Simulation summary

Formula; Symmetry; System; Method; Remark; Result
I in place of one Ru atom 3.9 Å below the stepped Ru(10-15) surface; -; -; rev-vdW-DF2; this method missed its lab check on pure metals; substitutional formation energy E_f (μ_I from gaseous HI minus 1/2 H2, μ_Ru from bulk solid Ru) 3.49 eV
low-density a-InGaZnO4 (ρ = 5.24 g/cm³); -; "Ga atom (neighbours O at 1.85, 1.88, 1.95, 1.98 and 2.15 Å; nearest metal Zn at 3.03 Å), quenched structure 2, no defects"; r²SCAN ΔSCF; "not checked against measurements; a learned potential made the glass"; Ga 2p core-level binding energy shift relative to the Ga average in the defect-free film -0.17 eV
hydroxylated monoclinic HfO2 (-111) facet with 2.3 terminal OH and 2.3 μ-OH groups per nm²; -; "I atom (in HfI3; bonded to Hf, and to Hf of the surface; one of 2 alike) of reacted HfI4 (split into HfI3 (on Hf and O) and I (on Hf)), adsorbed at an areal density of 0.76/nm²"; HSE06 ΔSCF on r²SCAN+rVV10 geometries; "not checked against measurements; other products may be lower"; chemical shift ΔEb of the iodine 3d5/2 binding energy relative to iodine bonded to hafnium in HfI4 vapour -1.85 eV
AlZr; Cmcm; Al_Zr-V_Zr pair; r2SCAN meta-GGA; "not checked against measurements; its lowest form is Al vacancy plus 2 × Al on Zr's site; uses lower magnetic states in which it wasn't relaxed"; pair binding energy (Al vacancy and 2 × Al on Zr's site, positive means attraction) 0.90 eV